Simulation summary

Ba3Cu6Si2Ge (space group C2/m, monoclinic)
functional: r²SCAN+SOC
remark: doubtful: it includes the strain energy of another functional's geometry
BaCu2Si–BaCu2Ge mixing energy (R-3m endmembers as reference): 0.612 meV per atom

In7GaGeP7 (space group P1, triclinic), middle dopant pair
functional: DFT-HSE06
remark: doubtful: it includes the strain energy of another functional's geometry
binding energy Eb of the defect pair (negative for attraction): -0.030 eV

Nb3Mo3AgAl (space group R3, rhombohedral), neutral Ag_{Mo} defect, periodic cell with 32 atoms
functional: v2-sregTM
D(E) averaged from about 0.4 eV below to about 0.4 eV above EF: 0.917 states/eV per atom

RbAlSbH (space group R3m), (11-20) surface, 8.7 Å film
functional: sX-LDA
valence band maximum below the vacuum level: 4.0 eV

BaSr2Fe2O6 (space group I4/mmm, tetragonal), (101) face, film 11.3 angstroms in thickness
functional: DFT (LDA)
remark: not the ground state
net magnetization: 0.8 μB per atom

Cs2SnHg2Te4 (space group C2/m), (100) surface, 8.1 Å film
functional: DFT-PBEsol
calculated Eg (direct): 1.425 eV

Cd2HgZn3Se6 (space group Cm, monoclinic), Bi_{Se} defect (next to 1 Cd, 2 Hg and 1 Zn), 1-in-18 replacement
functional: DFT-PBEsol
substitutional energy: 2.1 eV

NbV3O8 (space group Pm)
functional: DFT (LDA)
remark: doubtful: it includes the strain energy of another functional's geometry
formation energy from the elements: -2.8 eV atom⁻¹